{"formula": "ordered Cd₀.₅Zn₀.₅Se", "sg": "P3m1, no. 156", "xc": "PBE", "mh* (harmonic average over directions) [m_0]": 0.203}
{"formula": "ordered Cd₀.₂₅Zn₀.₇₅S₀.₅Se₀.₅", "sg": "Cmm2, no. 35", "case": "(100) in-plane biaxial strain of +2.4%", "xc": "PBE", "mh* (harmonic average over directions) [m_0]": 0.267, "strain energy per atom [meV/atom]": 8.636, "⟨σ∥⟩ (tension positive) [GPa]": 2.540}
{"formula": "ordered Ga₀.₇₅Al₀.₂₅P₀.₂₅As₀.₇₅", "sg": "Amm2, no. 38", "case": "+1.6% [010] uniaxial strain", "xc": "LDA", "mh* (harmonic average over directions) [m_0]": 0.139, "strain energy per atom [meV/atom]": 2.093, "uniaxial stress σ (positive in tension) [GPa]": 1.913}
{"formula": "WMoO6", "sg": "Pm", "case": "+2% biaxial strain in the (001) plane", "xc": "LDA", "remark": "doubtful", "mh* (harmonic average over directions) [m_0]": 1.793}
{"formula": "ordered W₀.₇₅Mo₀.₂₅O₃", "sg": "R3̄, no. 148", "xc": "PBE", "remark": "doubtful", "mh* (harmonic average over directions) [m_0]": 1.913}
{"formula": "InGe2SbS5", "case": "sheet, +3.6% biaxial strain in its plane", "xc": "GLLB-SC", "mh* (harmonic average over directions) [m_0]": 0.624}
{"formula": "Ag₂PbGeTe₄", "sg": "Ama2, no. 40", "case": "-2.4% biaxial strain in (001), no Poisson relaxation", "xc": "r2SCAN", "mh* (harmonic average over directions) [m_0]": 0.264, "strain energy per atom [meV/atom]": 8.193, "⟨σ∥⟩ (tension positive) [GPa]": -1.708}
{"formula": "ordered Sc₀.₇₅In₀.₂₅N", "sg": "C2/m, no. 12", "case": "+2.25% biaxial strain in (001), no Poisson relaxation", "xc": "r2SCAN", "mh* (harmonic average over directions) [m_0]": 0.582}
{"formula": "ordered Hf₀.₅Ti₀.₅O₂", "sg": "P2₁/m, no. 11", "xc": "PBE", "remark": "doubtful", "mh* (harmonic average over directions) [m_0]": 1.827}
{"formula": "HfGeSi2O8", "sg": "Pmmm", "xc": "PBEsol", "mh* (harmonic average over directions) [m_0]": 1.719}
{"formula": "yttrium tantalate", "sg": "P4̄m2, no. 115", "xc": "PBEsol", "mh* (harmonic average over directions) [m_0]": 1.370}
{"formula": "alpha-silicon nitride", "xc": "r2SCAN", "mh* (harmonic average over directions) [m_0]": 1.390}
{"formula": "Sc₃InGa₂N₆", "sg": "C2/c, no. 15", "xc": "r2SCAN", "remark": "doubtful", "mh* (harmonic average over directions) [m_0]": 0.718}
{"formula": "wurtzite aluminum nitride", "sg": "P6₃mc, no. 186", "case": "(101̄0) in-plane biaxial strain of -0.5%", "xc": "revPBE+D3(BJ)", "mh* (harmonic average over directions) [m_0]": 0.684, "strain energy per atom [meV/atom]": 0.646, "⟨σ∥⟩ (tension positive) [GPa]": -2.047}
{"formula": "ordered Cd₀.₅Zn₀.₅SnO₃", "sg": "R3, no. 146", "case": "+1% biaxial strain in (0001), no Poisson relaxation", "xc": "PBE", "remark": "doubtful", "mh* (harmonic average over directions) [m_0]": 2.760}
{"formula": "ordered SnZr₀.₅Ti₀.₅O₃", "sg": "P4mm, no. 99", "xc": "SCAN", "mh* (harmonic average over directions) [m_0]": 0.501}
{"formula": "W4S5Se3", "sg": "P3m1", "case": "-1.5% biaxial strain in the (0001) plane", "xc": "PBE+D3(BJ)", "mh* (harmonic average over directions) [m_0]": 0.955, "strain energy per atom [meV/atom]": 7.881, "⟨σ∥⟩ (tension positive) [GPa]": -4.477}
{"formula": "CdH₂O₂", "sg": "P3̄m1, no. 164", "case": "+4.5% [112̄0] uniaxial strain, lateral dimensions fixed", "xc": "LDA", "mh* (harmonic average over directions) [m_0]": 1.082, "strain energy per atom [meV/atom]": 7.049, "uniaxial stress σ (positive in tension) [GPa]": 5.218}
{"formula": "ordered Cd₀.₅Zn₀.₅S₀.₅Se₀.₅", "sg": "R3m, no. 160", "xc": "WC", "mh* (harmonic average over directions) [m_0]": 0.234}
{"formula": "ordered Ga₀.₅Al₀.₅P", "sg": "P3m1, no. 156", "case": "(112̄0) in-plane biaxial strain of +2.4%", "xc": "PBE", "mh* (harmonic average over directions) [m_0]": 0.281, "strain energy per atom [meV/atom]": 12.32, "⟨σ∥⟩ (tension positive) [GPa]": 3.926}
{"formula": "ordered Hf₀.₅Zr₀.₅O₂", "sg": "Pc, no. 7", "case": "(001) in-plane biaxial strain of +3%", "xc": "PBE", "mh* (harmonic average over directions) [m_0]": 2.362, "strain energy per atom [meV/atom]": 23.53, "⟨σ∥⟩ (tension positive) [GPa]": 10.43}
{"formula": "KSrCO₃F", "sg": "P6̄m2, no. 187", "xc": "PBE", "remark": "doubtful", "mh* (harmonic average over directions) [m_0]": 1.958}
{"formula": "K₃Cl₂Br", "sg": "P3̄m1, no. 164", "case": "(0001) in-plane biaxial strain of +2%", "xc": "LDA (VWN)", "mh* (harmonic average over directions) [m_0]": 1.334}
{"formula": "InGaO₃", "sg": "R3̄, no. 148", "case": "-2.4% [11̄00] uniaxial strain, lateral dimensions fixed", "xc": "PBE", "remark": "doubtful", "mh* (harmonic average over directions) [m_0]": 1.473, "uniaxial stress σ (positive in tension) [GPa]": -7.778}